Calculated properties

Formula, Symmetry, Theory, Remark, E_form [eV atom⁻¹]
MgPd2Ga, P4/mmm, r2SCAN meta-GGA, doubtful: it relaxed to a cell whose proportions differ from the given one's by over 8%, -0.71
MgScCu2, Fm-3m, DFT (PBEsol), -, -0.20
TiMoCN, R-3m, HSE06 hybrid DFT, doubtful: it includes the strain energy of another functional's geometry, -0.69
Sr3Ca3Ga4As8, C2, rev-vdW-DF2, -, -0.87
YTiAl4, F-43m, r2SCAN meta-GGA, -, -0.44
ordered In0.5Al0.5Te, I4/mcm, PET-MAD-S 1.6 (machine-learned potential), -, -0.48
Zr3Ti6C2N, C2/m, DFT-LDA, doubtful: it includes the strain energy of another functional's geometry, -0.71
Ti2PtNiGe2, R3m, MACE-MPA-0 (machine-learned potential), -, -0.72